Compound, Space group, Functional, Result
bismuth ruthenium iron oxide (Bi2RuFeO6), R3, DFT-PBEsol, formation energy per atom -1.15 eV/atom
ordered Mg0.5Zn0.5O, R-3m, DFT-PBE, shear modulus (VRH average) 74.74 GPa; VRH-averaged elastic modulus E 193.5 GPa; relative total energy (Pmn21 phase taken as zero) 42.68 meV atom⁻¹